| crystal | case | functional | remark | result |
|---|---|---|---|---|
| HF₂⁻-induced splitting of the Si–N bond of the water-solvated silicon nitride cluster Si(NH₂)₃-NHSiH₃ | extra explicit waters: 3, etchant: 1 M, mechanism: associative | ωB97M-V/C-PCM//B3LYP-D4 | this method missed its lab check | Gibbs energy of the fourth transition state relative to the separated reactants (Si-N breaks, 25 °C) 28.1 kJ/mol; Gibbs energy of the product complex relative to the separated reactants (25 °C) -19.8 kJ/mol |
| the aqueous oxidation of the Si-H bond of Si(NH2)3-H (a cluster model of hydrogen-rich nitride or polysilazane) by H2O2 | 3 further explicit waters, etchant at 1 mol/L, multistep oxidation | ωB97M-V/SMD//B3LYP-D4 | this method missed its lab check; in ωB97M-V/SMD it lies below a neighboring minimum, so is no barrier from that side | Gibbs energy of the fourth transition state relative to the separated reactants (2 H transfers, 25 °C) 46.5 kJ/mol |